trigonal HfVS3Se (space group P3m1, no. 156)
functional: rVV10
average volume per atom: 21 A^3/atom

trigonal Cu2YLaS4 (space group P-3m1, no. 164), (11-20)-plane biaxial strain: +1.5%, cell clamped out of plane
functional: TASK
computed energy band gap: 2.7 eV

tetragonal In6Ir (space group P4/mmm, no. 123), +1.5% isotropic strain within the (110) plane
functional: HISS
remark: doubtful
density of electronic states g(E) within roughly 0.2 eV on either side of the Fermi level: 0.401 states/eV per atom

Mg2Hg4TeSSe4 (space group C2/m)
functional: LDA
remark: doubtful: the cell isn't fully relaxed
average volume per atom: 22 A^3/atom